AuNi2Hf2 (space group P4/mbm), under biaxial strain of -3% in the (100) plane
functional: r2SCAN
mean atomic volume: 15.3 Å³/atom

Hg2Au2Pb3Sb4 (space group P-3m1)
functional: MVS
calculated E_g: 0.00 eV

CuV (space group P4/mmm)
functional: LDA
density of electronic states g(E) within roughly 0.2 eV on either side of the Fermi level: 1.240 states/eV per atom
⟨v_F⟩: 3.668 10⁵ m/s

HfZr2Pt4Bi4 (space group I-42m)
functional: revPBE0
calculated lowest direct band-gap energy E_dir: 1.723 eV

cotunnite (lead dichloride) (space group Pnma)
functional: PBEsol
remark: without LO-TO splitting
highest-frequency Γ mode without LO–TO splitting: 219 1/cm

Al5Ni4 (space group P-1)
functional: MACE-MPA-0 (machine-learned potential)
ΔE_f: -0.52 eV/atom

RuNiCo6 (space group Pmm2)
functional: r2SCAN
remark: doubtful: it includes the strain energy of another functional's geometry
ΔE_f: 0.07 eV/atom

ZnPtSr2 (space group R3m)
functional: PBEsol
lowest zone-centre optic mode frequency (negative when imaginary): 76.39 1/cm

CaS2C2O6F6 (space group R-3), under biaxial strain of +1.2% in the (0001) plane
functional: r2SCAN+D3(BJ)
mean nearest-neighbor separation: 1.449 angstrom
shortest bond length from F to its first coordination sphere: 1.341 angstrom
d_max from F to its first coordination shell: 1.341 angstrom
out-of-plane strain normal to (0001): -0.664 %

Sn2CrO6 (space group P42/mnm)
functional: v2-sregTM
highest spin magnetic moment among all atomic sites: 1.944 μ_B
optical transition energy (median): 4.796 eV

SeO3 (selenium(VI) oxide) (space group R-3c)
functional: r2SCAN
elastic modulus C44: 217.8 GPa
Poisson's ratio from the Hill-averaged bulk and shear moduli: 0.120
v_L (polycrystal): 7.827 km s⁻¹
polycrystalline shear wave velocity: 5.143 km s⁻¹
elastic Debye temperature θ_D: 790.5 K

Cu4PtNb (space group F-43m), (001)-plane biaxial strain: +3.6%, cell clamped out of plane
functional: r2SCAN
calculated E_g: 0.00 eV